Simulation summary

formula & symmetry & system & method & DOS near E$_{F}$ (about ±0.2 eV) [states/eV per atom] \\
\hline
Co$_{2}$GaGe$_{2}$(0001) slab & P-3m1 & slab thickness = 18.9 Å & LDA & 0.377 \\